Computed values

At the r2SCAN with semicore states level, a Ga atom (bonded to 5 O at 1.88 to 2.08 Å) in amorphous InGaZnO4 (cooled at 3 K/ps) (defect-free, quenched sample 1) (remark: such values missed their lab check; a learned potential made the glass) shows a gallium-71 quadrupolar coupling C_Q of -9.3 MHz.